First-principles data

a-InGaZnO₄ surface, no adsorbates, etch step CHF3(g) → CHF2 (on 1 O) + F (on 1 Ga) (CHF3 breaking its C-F bond), 1.16 nm^2 surface supercell; RPBE//r2SCAN+rVV10 (remark: not checked against measurements; a lower path may exist; one patch of a glass that a learned potential made); intrinsic activation energy (relative to the adsorbed reactant) 1.90 eV; energy of the transition state relative to the isolated reactants 1.87 eV; reverse reaction barrier 2.94 eV
bare Ru(0001), reaction [I]* + HfCl4 → Cl* + [I]HfCl3 at a full inhibitor layer of iodoethane (bound by EtI → C2H4* + I* + ½ H2; 2.5 per nm²), 1.57 nm² cell, gas at 10 Pa; transition-state theory on r2SCAN+rVV10 (remark: not checked against measurements; no saddle was found; the products lie above the transition state; with estimated vibrations); log10 of the reactive uptake coefficient at 250 °C -13.1
amorphous In-Ga-Zn oxide (In:Ga:Zn = 4:2:3), Ga atom (with a share of the trapped electrons; neighbours O at 1.82, 1.84 and 1.90 Å; nearest metal In at 2.90 Å; 1.59 Å from the defect) at an O vacancy (charge 0; the missing O was bonded to 2 In and 1 Ga; nearest metals Ga at 1.6 Å, In at 1.8 Å, In at 1.9 Å, In at 3.1 Å and Ga at 3.3 Å); LAK ΔSCF on r2SCAN geometries (remark: not checked against measurements; a learned potential made the glass); core-electron binding energy shift ΔCEBE of Ga 2p from the Ga mean in the defect-free film -0.08 eV
SiH* + * → H* + Si* on Rh(211), with * a surface site; r2SCAN+rVV10//rev-vdW-DF2 (remark: the same calculation in rev-vdW-DF2 missed its lab check; the slab's lower magnetic state isn't used); energy barrier for the surface reaction from the adsorbed initial state 0.01 eV
a single Co adatom on Co(0001) with Cu in a quarter of its top layer; RPBE (remark: not checked against measurements; the added element's arrangement is assumed); minimum activation energy for surface diffusion by hopping 0.558 eV
the gas-phase protolysis MoCl5 + CH3CH(CH3)OH → Mo(CH3CH(CH3)O)Cl4 + HCl; transition-state theory with Eckart tunneling on PW6B95-D3(BJ)//ωB97X-D3(BJ) (remark: the same calculation in ωB97M-V missed its lab check on rates); log10 of the high-pressure-limit rate constant (cm³ molecule⁻¹ s⁻¹) at 100 °C -15.4; log10 of the high-pressure-limit rate constant (cm³ molecule⁻¹ s⁻¹) at 200 °C -15.4; log10 of the high-pressure-limit rate constant (cm³ molecule⁻¹ s⁻¹) at 300 °C -15.4; log10 of the high-pressure-limit rate constant (cm³ molecule⁻¹ s⁻¹) at 400 °C -15.4
short-circuited Ru(0001)/Hf₀.₅Zr₀.₅O₂(111)/Ru(0001) capacitor with a polar Pca2_1 film, 6 cation planes thick, ordered alloy, hcp Ru strained to fit the film, abrupt single-domain model, polarization counted from cubic fluorite, with 1/2 O removed and 1/2 N added for each outermost cation at its top interface, at the bottom electrode; RPBE on r2SCAN+rVV10 geometries (remark: the same calculation in r2SCAN+rVV10 missed its lab check; includes any change in the interface's bonding); switching-induced shift of the electron injection barrier (P away from minus toward the electrode) -0.24 eV
MoO₂Cl₂* dissociation into MoOCl₂* and O* on the Si-terminated (112) surface of tetragonal MoSi₂ with 7.3 preadsorbed H atoms per nm², cell cross-section 1.24 nm^2; optB88-vdW//rev-vdW-DF2 (remark: the same calculation in rev-vdW-DF2 missed its lab check on clean surfaces' barriers; the surface itself rearranges; the layer rearranges into a higher form than its reference, and a lower one may exist; the clean surface was searched harder than the layer); transition-state destabilization relative to the clean surface, both energies referenced to the gas (positive = less stable) 0.26 eV